Calculations on a Ni atom (in HNiS; bonded to S, and to 2 O of the surface) of the adsorbed product of the step O-Ni(C5H5)* + H2S → O-Ni(SH)* + CpH (earlier: NiCp2 binds at O-H and loses Cp as CpH) on OH-terminated α-cristobalite SiO2(101) bearing 4.9 single Si–OH groups per square nanometer (0.61 nm⁻² coverage) with PBEsol ΔSCF on r²SCAN+rVV10 geometries (remark: its lab check passed, but had no case like this; its calibration, in a metal, may not carry over; the product may have lower forms; less sure, as electrons probably drifted into a level that the hole pulls down; about the mean of a spin-split line; functionals disagree widely; less sure for a transition metal in a compound) yield a Ni 2p3/2 binding energy (referenced to the vacuum level of the adsorbate-free surface, calibrated to one measured line) of 860.38 eV.

Calculations on the Ta_Hf-In_Hf associate in baddeleyite-type hafnium oxide (charge -1, spin 1/2, about C1 symmetry, nucleus: Hf with 7 O at 2.04 to 2.24 Å, 3.41 Å from the atom with the most spin) with hybrid DFT (HSE06) (remark: hardly checked against measurements for such a metal; the isotropic part lacks core polarization) yield a ¹⁷⁷Hf isotropic hyperfine parameter a_iso of 23.4 MHz and a dipolar ¹⁷⁷Hf hyperfine coupling constant T (A∥ = a_iso + 2T) of -0.47 MHz.